Simulation summary

B3LYP-D4/C-PCM with no outer waters gives the aqueous [Zn(P2O7)(H2O)4]²⁻ ion (octahedral, singlet, ligand bound by 2 phosphoryl O; ligand, in any protonation state: pyrophosphate) a shortest bond length from Zn to the ligand's phosphoryl O of 2.051 Å, a longest bond length from Zn to the ligand's phosphoryl O of 2.063 Å, a shortest Zn–O(aqua) bond length of 2.166 Å and a longest Zn–OH2 bond length of 2.187 Å.